DFT results

## U2SnS6 (C2/m)
HSE06 results
computed least direct gap: 1.55 eV

## K2NaSnF8 (P2/m)
r2SCAN results
computed least direct gap: 2.42 eV
computed band gap with spin-orbit coupling: 2.41 eV

## elpasolite Cs2F6LuNa
HSE06 results
computed least direct gap: 9.03 eV
computed band gap with spin-orbit coupling: 8.90 eV
computed least direct gap with spin-orbit coupling: 8.90 eV

## Rh2(SO4)3 (rhodium sulphate) (#148)
HSE06 results
computed least direct gap: 3.66 eV
computed band gap with spin-orbit coupling: 3.62 eV

## C12H16O4 (#2)
HSE06 results
computed least direct gap: 5.06 eV
computed band gap with spin-orbit coupling: 5.03 eV

## Na3S8Sc3Zr (#166)
HSE06 results
computed least direct gap: 2.41 eV
computed band gap with spin-orbit coupling: 2.37 eV

## calcium scandium silicate garnet
HSE06 results
computed least direct gap: 6.04 eV
computed band gap with spin-orbit coupling: 6.04 eV

## O7Si2TiY (#5)
HSE06 results
computed least direct gap: 3.34 eV

## Ag2MgS4Sn (#82)
GW (G0W0 from r²SCAN) results
computed least direct gap: 2.07 eV
quasiparticle weight at valence top: 0.76
quasiparticle weight at conduction bottom: 0.79
computed band gap with spin-orbit coupling: 2.06 eV
computed least direct gap with spin-orbit coupling: 2.06 eV

## F6Fe4O (#2)
HSE06 results
computed least direct gap: 3.13 eV

## CuS2Y (#62)
HSE06 results
computed least direct gap: 2.75 eV
computed band gap with spin-orbit coupling: 2.67 eV

## NiFeF4 (Pnc2)
HSE06 results
computed least direct gap: 3.72 eV

## CsKCa2Bi2 (P4mm)
r²SCAN+rVV10 results
computed least direct gap: 1.52 eV
computed band gap with spin-orbit coupling: 1.08 eV

## C8H9BO5 (#2)
HSE06 results
computed least direct gap: 4.29 eV
computed band gap with spin-orbit coupling: 4.25 eV

## CeOS (#129)
HSE06 results
computed least direct gap: 0.95 eV
computed band gap with spin-orbit coupling: 0.85 eV

## SrCoPaO5 (C2/c)
HSE06 results
computed least direct gap: 3.08 eV
computed band gap with spin-orbit coupling: 3.01 eV

## CdS4SiTl2 (#121)
HSE06 results
computed least direct gap: 1.64 eV
computed band gap with spin-orbit coupling: 1.39 eV
computed least direct gap with spin-orbit coupling: 1.41 eV

## CaCl6InPu (#163)
HSE06 results
computed least direct gap: 3.24 eV

## Ag2ErLuO4 (#164)
HSE06 results
remark: 4f levels left out
computed least direct gap: 4.09 eV

## C13H13NO2 (#9)
r²SCAN+rVV10 results
computed least direct gap: 3.67 eV

## Ba3MnO9Ti2 (#164)
HSE06 results
computed least direct gap: 3.01 eV

## Br6CrK2Na (#14)
r²SCAN+U+rVV10 results
computed least direct gap: 2.19 eV

## Be2F5Fr (#5)
HSE06 results
computed least direct gap: 8.98 eV
computed band gap with spin-orbit coupling: 8.42 eV
computed least direct gap with spin-orbit coupling: 8.58 eV

## CaBeB2O5 (P21/c)
r2SCAN results
computed least direct gap: 6.56 eV

## olivine-type GeMg2Se4
HSE06 results
computed least direct gap: 2.57 eV
computed band gap with spin-orbit coupling: 2.36 eV
experimental value: band gap 2.02 eV (orthorhombic, single crystal)

## Na3IrH6 (Pnma)
HSE06 results
computed least direct gap: 4.66 eV
computed band gap with spin-orbit coupling: 4.30 eV
computed least direct gap with spin-orbit coupling: 4.30 eV

## Cs3NaNp3S8 (R-3m)
HSE06 results
computed least direct gap: 2.23 eV

## C40H24N2Ni2O10 (#2)
HSE06 results
computed least direct gap: 3.63 eV

## Cl6CsHoMg (#149)
HSE06 results
remark: 4f levels left out
computed least direct gap: 6.83 eV

## C10H10O4 (#2)
HSE06 results
computed least direct gap: 4.51 eV
computed band gap with spin-orbit coupling: 4.49 eV

## CaFe2O5Sr (#33)
HSE06 results
computed least direct gap: 3.33 eV

## Ag2AlF6Na (#148)
HSE06 results
computed least direct gap: 4.70 eV
computed band gap with spin-orbit coupling: 4.34 eV
computed least direct gap with spin-orbit coupling: 4.51 eV